Simulation summary

When a surface Ga atom (bonded to 3 N, and to N of the adsorbate; 1.8 Å below the adsorbate-free surface's top heavy atom) beside the adsorbed product of the step NH2* + N2H4 → NHNH2* + NH3 on GaN(10-10) with one NH₂ on each surface Ga atom and one H on each surface N atom (adsorbed at an areal density of 1.01/nm²) is calculated with r2SCAN+rVV10 (remark: the product may have lower forms), the interatomic distance between bonded Ga and N atoms is 1.95 Å and the Ga–N bond length to the adsorbate is 1.89 Å.